FrAsSe3 (P21); PBEsol (remark: without LO-TO splitting); top zone-centre optical mode 302 cm-1
NbTa$_3$Hf$_2$C$_6$ (#2), neutral C self-interstitial ($\mathrm{C_{i}}$), 24-atom cell, chemical potentials of the pure elements; HSE06 (remark: doubtful: it includes the strain energy of another functional's geometry); E$_f$ 5.51 eV